Calculated properties

G0W0@ωB97X-D3(BJ)//ωB97X-D3(BJ) gives gaseous SiH2BrI (name: bromoiodosilane) an ionisation energy of occupied level 1, counted from the highest, degenerate levels grouped of 10.2 eV, an ionisation energy of occupied level 2, counted from the highest, degenerate levels grouped of 11.1 eV, an ionisation energy of occupied level 3, counted from the highest, degenerate levels grouped of 12.6 eV, an ionisation energy of occupied level 4, counted from the highest, degenerate levels grouped of 13.4 eV, an ionisation energy of occupied level 5, counted from the highest, degenerate levels grouped of 13.9 eV and an ionisation energy of occupied level 6, counted from the highest, degenerate levels grouped of 18.0 eV.
G0W0@ωB97X-D3(BJ)//ωB97X-D3(BJ) gives gaseous SiF2(OMe) (name: difluoro(methoxo)silicon) (remark: not checked against measurements) an ionisation energy of occupied level 1, counted from the highest, degenerate levels grouped of 9.7 eV, an ionisation energy of occupied level 2, counted from the highest, degenerate levels grouped of 12.2 eV, an ionisation energy of occupied level 3, counted from the highest, degenerate levels grouped of 12.7 eV, an ionisation energy of occupied level 4, counted from the highest, degenerate levels grouped of 13.1 eV, an ionisation energy of occupied level 5, counted from the highest, degenerate levels grouped of 15.6 eV and an ionisation energy of occupied level 6, counted from the highest, degenerate levels grouped of 15.9 eV.
G0W0@ωB97X-D3(BJ)//ωB97X-D3(BJ) predicts that gaseous C(OH) (name: hydroxocarbon) (remark: not checked against measurements) has an ionisation energy of occupied level 1, counted from the highest, degenerate levels grouped of 8.6 eV, an ionisation energy of occupied level 2, counted from the highest, degenerate levels grouped of 12.4 eV, an ionisation energy of occupied level 3, counted from the highest, degenerate levels grouped of 13.6 eV, an ionisation energy of occupied level 4, counted from the highest, degenerate levels grouped of 16.0 eV, an ionisation energy of occupied level 5, counted from the highest, degenerate levels grouped of 17.1 eV and an ionisation energy of occupied level 6, counted from the highest, degenerate levels grouped of 17.9 eV.
G0W0@ωB97X-D3(BJ)//ωB97X-D3(BJ) gives gaseous AlCl(OEt) (name: chloro(ethoxo)aluminium) (remark: not checked against measurements) an ionisation energy of occupied level 1, counted from the highest, degenerate levels grouped of 8.9 eV, an ionisation energy of occupied level 2, counted from the highest, degenerate levels grouped of 11.0 eV, an ionisation energy of occupied level 3, counted from the highest, degenerate levels grouped of 11.2 eV, an ionisation energy of occupied level 4, counted from the highest, degenerate levels grouped of 12.1 eV, an ionisation energy of occupied level 5, counted from the highest, degenerate levels grouped of 13.6 eV and an ionisation energy of occupied level 6, counted from the highest, degenerate levels grouped of 14.1 eV.
G0W0@ωB97X-D3(BJ)//ωB97X-D3(BJ) gives gaseous In(SH) (name: (sulfanyl)indium) an ionisation energy of occupied level 1, counted from the highest, degenerate levels grouped of 8.5 eV.
G0W0@ωB97X-D3(BJ)//ωB97X-D3(BJ) gives gaseous FeI3 (name: iron triiodide) (remark: not checked against measurements) an ionisation energy of occupied level 1, counted from the highest, degenerate levels grouped of 9.3 eV, an ionisation energy of occupied level 2, counted from the highest, degenerate levels grouped of 9.7 eV, an ionisation energy of occupied level 3, counted from the highest, degenerate levels grouped of 9.9 eV, an ionisation energy of occupied level 4, counted from the highest, degenerate levels grouped of 10.1 eV, an ionisation energy of occupied level 5, counted from the highest, degenerate levels grouped of 10.1 eV and an ionisation energy of occupied level 6, counted from the highest, degenerate levels grouped of 10.2 eV.
G0W0@ωB97X-D3(BJ)//ωB97X-D3(BJ) predicts that gaseous C2H3F (name: fluoroethylene) has an ionisation energy of occupied level 1, counted from the highest, degenerate levels grouped of 10.6 eV, an ionisation energy of occupied level 2, counted from the highest, degenerate levels grouped of 14.0 eV, an ionisation energy of occupied level 3, counted from the highest, degenerate levels grouped of 14.9 eV, an ionisation energy of occupied level 4, counted from the highest, degenerate levels grouped of 16.5 eV, an ionisation energy of occupied level 5, counted from the highest, degenerate levels grouped of 17.0 eV and an ionisation energy of occupied level 6, counted from the highest, degenerate levels grouped of 18.4 eV.
G0W0@ωB97X-D3(BJ)//ωB97X-D3(BJ) gives gaseous SiF3(NCO) (name: trifluoro(isocyanato)silane) an ionisation energy of occupied level 1, counted from the highest, degenerate levels grouped of 12.7 eV, an ionisation energy of occupied level 2, counted from the highest, degenerate levels grouped of 16.1 eV, an ionisation energy of occupied level 3, counted from the highest, degenerate levels grouped of 16.6 eV, an ionisation energy of occupied level 4, counted from the highest, degenerate levels grouped of 17.2 eV, an ionisation energy of occupied level 5, counted from the highest, degenerate levels grouped of 17.2 eV and an ionisation energy of occupied level 6, counted from the highest, degenerate levels grouped of 18.3 eV.
G0W0@ωB97X-D3(BJ)//ωB97X-D3(BJ) gives gaseous Ga(NCO)2 (name: bis(isocyanato)gallium) (remark: not checked against measurements) an ionisation energy of occupied level 1, counted from the highest, degenerate levels grouped of 9.3 eV, an ionisation energy of occupied level 2, counted from the highest, degenerate levels grouped of 11.3 eV, an ionisation energy of occupied level 3, counted from the highest, degenerate levels grouped of 11.8 eV, an ionisation energy of occupied level 4, counted from the highest, degenerate levels grouped of 12.4 eV, an ionisation energy of occupied level 5, counted from the highest, degenerate levels grouped of 15.6 eV and an ionisation energy of occupied level 6, counted from the highest, degenerate levels grouped of 16.0 eV.
G0W0@ωB97X-D3(BJ)//ωB97X-D3(BJ) predicts that gaseous Ga(acac)2 (name: bis(acetylacetonato)gallium) (remark: not checked against measurements) has an ionisation energy of occupied level 1, counted from the highest, degenerate levels grouped of 5.1 eV, an ionisation energy of occupied level 2, counted from the highest, degenerate levels grouped of 8.3 eV, an ionisation energy of occupied level 3, counted from the highest, degenerate levels grouped of 8.8 eV, an ionisation energy of occupied level 4, counted from the highest, degenerate levels grouped of 9.7 eV, an ionisation energy of occupied level 5, counted from the highest, degenerate levels grouped of 9.7 eV and an ionisation energy of occupied level 6, counted from the highest, degenerate levels grouped of 10.1 eV.
G0W0@ωB97X-D3(BJ)//ωB97X-D3(BJ) gives gaseous TeF3 (name: tellurium trifluoride) (remark: not checked against measurements) an ionisation energy of occupied level 1, counted from the highest, degenerate levels grouped of 10.6 eV, an ionisation energy of occupied level 2, counted from the highest, degenerate levels grouped of 12.6 eV, an ionisation energy of occupied level 3, counted from the highest, degenerate levels grouped of 13.1 eV, an ionisation energy of occupied level 4, counted from the highest, degenerate levels grouped of 14.3 eV, an ionisation energy of occupied level 5, counted from the highest, degenerate levels grouped of 14.6 eV and an ionisation energy of occupied level 6, counted from the highest, degenerate levels grouped of 14.9 eV.
G0W0@ωB97X-D3(BJ)//ωB97X-D3(BJ) gives gaseous AlCl(NMe3) (name: chloro(trimethylamine)aluminium) an ionisation energy of occupied level 1, counted from the highest, degenerate levels grouped of 7.4 eV.
G0W0@ωB97X-D3(BJ)//ωB97X-D3(BJ) predicts that gaseous Hf(NHMe)(NMe2)3 (name: tris(dimethylamido)(methylamido)hafnium) (remark: not checked against measurements) has an ionisation energy of occupied level 1, counted from the highest, degenerate levels grouped of 7.7 eV, an ionisation energy of occupied level 2, counted from the highest, degenerate levels grouped of 8.1 eV, an ionisation energy of occupied level 3, counted from the highest, degenerate levels grouped of 8.3 eV, an ionisation energy of occupied level 4, counted from the highest, degenerate levels grouped of 8.7 eV, an ionisation energy of occupied level 5, counted from the highest, degenerate levels grouped of 10.9 eV and an ionisation energy of occupied level 6, counted from the highest, degenerate levels grouped of 11.5 eV.
G0W0@ωB97X-D3(BJ)//ωB97X-D3(BJ) gives gaseous GeH3(tBu) (name: (tert-butyl)germane) an ionisation energy of occupied level 1, counted from the highest, degenerate levels grouped of 10.0 eV, an ionisation energy of occupied level 2, counted from the highest, degenerate levels grouped of 11.8 eV, an ionisation energy of occupied level 3, counted from the highest, degenerate levels grouped of 12.1 eV, an ionisation energy of occupied level 4, counted from the highest, degenerate levels grouped of 13.3 eV, an ionisation energy of occupied level 5, counted from the highest, degenerate levels grouped of 13.9 eV and an ionisation energy of occupied level 6, counted from the highest, degenerate levels grouped of 15.2 eV.
G0W0@ωB97X-D3(BJ)//ωB97X-D3(BJ) gives gaseous SnCl3(O2CH) (name: trichloro(formato)tin) an ionisation energy of occupied level 1, counted from the highest, degenerate levels grouped of 12.0 eV.
G0W0@ωB97X-D3(BJ)//ωB97X-D3(BJ) predicts that gaseous AlMe2(iPr-amd) (name: (N,N'-diisopropylacetamidinato)dimethylaluminium) has an ionisation energy of occupied level 1, counted from the highest, degenerate levels grouped of 8.1 eV.
G0W0@ωB97X-D3(BJ)//ωB97X-D3(BJ) predicts that gaseous Zr(SH)2 (name: bis(sulfanyl)zirconium) (remark: not checked against measurements; a ground state's spin is unsure) has an ionisation energy of occupied level 1, counted from the highest, degenerate levels grouped of 7.2 eV, an ionisation energy of occupied level 2, counted from the highest, degenerate levels grouped of 7.4 eV, an ionisation energy of occupied level 3, counted from the highest, degenerate levels grouped of 9.8 eV, an ionisation energy of occupied level 4, counted from the highest, degenerate levels grouped of 10.1 eV, an ionisation energy of occupied level 5, counted from the highest, degenerate levels grouped of 10.2 eV and an ionisation energy of occupied level 6, counted from the highest, degenerate levels grouped of 11.1 eV.
G0W0@ωB97X-D3(BJ)//ωB97X-D3(BJ) predicts that gaseous GaMe(OtBu) (name: (tert-butoxo)(methyl)gallium) (remark: not checked against measurements) has an ionisation energy of occupied level 1, counted from the highest, degenerate levels grouped of 7.5 eV, an ionisation energy of occupied level 2, counted from the highest, degenerate levels grouped of 9.9 eV, an ionisation energy of occupied level 3, counted from the highest, degenerate levels grouped of 10.5 eV, an ionisation energy of occupied level 4, counted from the highest, degenerate levels grouped of 11.3 eV, an ionisation energy of occupied level 5, counted from the highest, degenerate levels grouped of 11.9 eV and an ionisation energy of occupied level 6, counted from the highest, degenerate levels grouped of 12.3 eV.
G0W0@ωB97X-D3(BJ)//ωB97X-D3(BJ) gives gaseous IrCp(CO)(CNMe) (name: carbonyl(cyclopentadienyl)(methyl isocyanide)iridium) (remark: not checked against measurements) an ionisation energy of occupied level 1, counted from the highest, degenerate levels grouped of 6.7 eV, an ionisation energy of occupied level 2, counted from the highest, degenerate levels grouped of 7.5 eV, an ionisation energy of occupied level 3, counted from the highest, degenerate levels grouped of 8.4 eV, an ionisation energy of occupied level 4, counted from the highest, degenerate levels grouped of 9.1 eV, an ionisation energy of occupied level 5, counted from the highest, degenerate levels grouped of 9.5 eV and an ionisation energy of occupied level 6, counted from the highest, degenerate levels grouped of 10.2 eV.
G0W0@ωB97X-D3(BJ)//ωB97X-D3(BJ) gives gaseous HfCl2(NEtMe) (name: dichloro(ethylmethylamido)hafnium) (remark: not checked against measurements) an ionisation energy of occupied level 1, counted from the highest, degenerate levels grouped of 7.0 eV, an ionisation energy of occupied level 2, counted from the highest, degenerate levels grouped of 9.2 eV, an ionisation energy of occupied level 3, counted from the highest, degenerate levels grouped of 11.5 eV, an ionisation energy of occupied level 4, counted from the highest, degenerate levels grouped of 11.7 eV, an ionisation energy of occupied level 5, counted from the highest, degenerate levels grouped of 11.9 eV and an ionisation energy of occupied level 6, counted from the highest, degenerate levels grouped of 12.3 eV.
G0W0@ωB97X-D3(BJ)//ωB97X-D3(BJ) gives gaseous In(NEtMe)2 (name: bis(ethylmethylamido)indium) (remark: not checked against measurements) an ionisation energy of occupied level 1, counted from the highest, degenerate levels grouped of 7.1 eV, an ionisation energy of occupied level 2, counted from the highest, degenerate levels grouped of 7.7 eV, an ionisation energy of occupied level 3, counted from the highest, degenerate levels grouped of 8.2 eV, an ionisation energy of occupied level 4, counted from the highest, degenerate levels grouped of 10.1 eV, an ionisation energy of occupied level 5, counted from the highest, degenerate levels grouped of 10.5 eV and an ionisation energy of occupied level 6, counted from the highest, degenerate levels grouped of 11.9 eV.
G0W0@ωB97X-D3(BJ)//ωB97X-D3(BJ) gives gaseous GeCl3(NEt2) (name: trichloro(diethylamino)germane) an ionisation energy of occupied level 1, counted from the highest, degenerate levels grouped of 9.3 eV, an ionisation energy of occupied level 2, counted from the highest, degenerate levels grouped of 11.7 eV, an ionisation energy of occupied level 3, counted from the highest, degenerate levels grouped of 11.8 eV, an ionisation energy of occupied level 4, counted from the highest, degenerate levels grouped of 11.9 eV, an ionisation energy of occupied level 5, counted from the highest, degenerate levels grouped of 12.4 eV and an ionisation energy of occupied level 6, counted from the highest, degenerate levels grouped of 12.8 eV.
G0W0@ωB97X-D3(BJ)//ωB97X-D3(BJ) gives gaseous PCl2(NHMe) (name: dichloro(methylamino)phosphine) an ionisation energy of occupied level 1, counted from the highest, degenerate levels grouped of 10.0 eV, an ionisation energy of occupied level 2, counted from the highest, degenerate levels grouped of 10.3 eV, an ionisation energy of occupied level 3, counted from the highest, degenerate levels grouped of 11.3 eV, an ionisation energy of occupied level 4, counted from the highest, degenerate levels grouped of 11.9 eV, an ionisation energy of occupied level 5, counted from the highest, degenerate levels grouped of 12.2 eV and an ionisation energy of occupied level 6, counted from the highest, degenerate levels grouped of 13.1 eV.
G0W0@ωB97X-D3(BJ)//ωB97X-D3(BJ) predicts that gaseous Ni(PF3)2 (name: bis(trifluorophosphine)nickel) (remark: not checked against measurements) has an ionisation energy of occupied level 1, counted from the highest, degenerate levels grouped of 8.1 eV, an ionisation energy of occupied level 2, counted from the highest, degenerate levels grouped of 8.2 eV, an ionisation energy of occupied level 3, counted from the highest, degenerate levels grouped of 8.3 eV, an ionisation energy of occupied level 4, counted from the highest, degenerate levels grouped of 8.6 eV, an ionisation energy of occupied level 5, counted from the highest, degenerate levels grouped of 12.7 eV and an ionisation energy of occupied level 6, counted from the highest, degenerate levels grouped of 13.9 eV.
G0W0@ωB97X-D3(BJ)//ωB97X-D3(BJ) gives gaseous NbF2Cl (name: chlorodifluoroniobium) (remark: not checked against measurements) an ionisation energy of occupied level 1, counted from the highest, degenerate levels grouped of 8.5 eV, an ionisation energy of occupied level 2, counted from the highest, degenerate levels grouped of 9.1 eV, an ionisation energy of occupied level 3, counted from the highest, degenerate levels grouped of 12.0 eV, an ionisation energy of occupied level 4, counted from the highest, degenerate levels grouped of 12.1 eV, an ionisation energy of occupied level 5, counted from the highest, degenerate levels grouped of 12.5 eV and an ionisation energy of occupied level 6, counted from the highest, degenerate levels grouped of 13.1 eV.
G0W0@ωB97X-D3(BJ)//ωB97X-D3(BJ) predicts that gaseous NbCl5 (name: niobium pentachloride) (remark: not checked against measurements) has an ionisation energy of occupied level 1, counted from the highest, degenerate levels grouped of 11.4 eV, an ionisation energy of occupied level 2, counted from the highest, degenerate levels grouped of 11.8 eV, an ionisation energy of occupied level 3, counted from the highest, degenerate levels grouped of 12.4 eV, an ionisation energy of occupied level 4, counted from the highest, degenerate levels grouped of 13.1 eV, an ionisation energy of occupied level 5, counted from the highest, degenerate levels grouped of 14.0 eV and an ionisation energy of occupied level 6, counted from the highest, degenerate levels grouped of 14.4 eV.
G0W0@ωB97X-D3(BJ)//ωB97X-D3(BJ) predicts that gaseous NO3 (name: the neutral radical of the nitrato ligand) (remark: not checked against measurements) has an ionisation energy of occupied level 1, counted from the highest, degenerate levels grouped of 13.3 eV, an ionisation energy of occupied level 2, counted from the highest, degenerate levels grouped of 13.6 eV, an ionisation energy of occupied level 3, counted from the highest, degenerate levels grouped of 14.0 eV, an ionisation energy of occupied level 4, counted from the highest, degenerate levels grouped of 14.7 eV, an ionisation energy of occupied level 5, counted from the highest, degenerate levels grouped of 15.8 eV and an ionisation energy of occupied level 6, counted from the highest, degenerate levels grouped of 19.6 eV.
G0W0@ωB97X-D3(BJ)//ωB97X-D3(BJ) gives gaseous YH(NEtMe)2 (name: bis(ethylmethylamido)hydridoyttrium) (remark: not checked against measurements) an ionisation energy of occupied level 1, counted from the highest, degenerate levels grouped of 7.9 eV, an ionisation energy of occupied level 2, counted from the highest, degenerate levels grouped of 8.1 eV, an ionisation energy of occupied level 3, counted from the highest, degenerate levels grouped of 8.8 eV, an ionisation energy of occupied level 4, counted from the highest, degenerate levels grouped of 10.4 eV, an ionisation energy of occupied level 5, counted from the highest, degenerate levels grouped of 12.3 eV and an ionisation energy of occupied level 6, counted from the highest, degenerate levels grouped of 12.4 eV.
G0W0@ωB97X-D3(BJ)//ωB97X-D3(BJ) gives gaseous RuOCl (name: chlorooxoruthenium) (remark: not checked against measurements; a ground state's spin is unsure) an ionisation energy of occupied level 1, counted from the highest, degenerate levels grouped of 9.4 eV, an ionisation energy of occupied level 2, counted from the highest, degenerate levels grouped of 9.7 eV, an ionisation energy of occupied level 3, counted from the highest, degenerate levels grouped of 9.8 eV, an ionisation energy of occupied level 4, counted from the highest, degenerate levels grouped of 10.8 eV, an ionisation energy of occupied level 5, counted from the highest, degenerate levels grouped of 11.1 eV and an ionisation energy of occupied level 6, counted from the highest, degenerate levels grouped of 11.4 eV.
G0W0@ωB97X-D3(BJ)//ωB97X-D3(BJ) predicts that gaseous PH(NH2) (name: amidohydridophosphorus) (remark: not checked against measurements; a structure keeps a stray imaginary mode) has an ionisation energy of occupied level 1, counted from the highest, degenerate levels grouped of 7.5 eV, an ionisation energy of occupied level 2, counted from the highest, degenerate levels grouped of 10.6 eV, an ionisation energy of occupied level 3, counted from the highest, degenerate levels grouped of 11.0 eV, an ionisation energy of occupied level 4, counted from the highest, degenerate levels grouped of 11.1 eV, an ionisation energy of occupied level 5, counted from the highest, degenerate levels grouped of 12.2 eV and an ionisation energy of occupied level 6, counted from the highest, degenerate levels grouped of 14.4 eV.
G0W0@ωB97X-D3(BJ)//ωB97X-D3(BJ) gives gaseous TiCl(NH2)3 (name: triamidochlorotitanium) (remark: not checked against measurements) an ionisation energy of occupied level 1, counted from the highest, degenerate levels grouped of 9.9 eV, an ionisation energy of occupied level 2, counted from the highest, degenerate levels grouped of 11.3 eV, an ionisation energy of occupied level 3, counted from the highest, degenerate levels grouped of 12.0 eV, an ionisation energy of occupied level 4, counted from the highest, degenerate levels grouped of 13.1 eV, an ionisation energy of occupied level 5, counted from the highest, degenerate levels grouped of 13.5 eV and an ionisation energy of occupied level 6, counted from the highest, degenerate levels grouped of 16.4 eV.
G0W0@ωB97X-D3(BJ)//ωB97X-D3(BJ) predicts that gaseous InH3(CO) (name: carbonyltrihydridoindium) has an ionisation energy of occupied level 1, counted from the highest, degenerate levels grouped of 10.4 eV.